Simulation summary

Compound  Case  Theory  Remark  Zn 1s XPS binding energy shift from the all-Zn average (initial-state approximation, mean of the 21 sites coordinated to 4 O) [eV]  Zn 1s XPS binding energy shift from the all-Zn average (initial-state approximation, mean of the 3 sites coordinated to 5 O) [eV]
amorphous InGaZnO4 with a low mass density of 5.53 g cm⁻³  24 Zn atoms, melt-quench model no. 7, without defects  r2SCAN  not checked against measurements; a learned potential made the glass  0.01  -0.07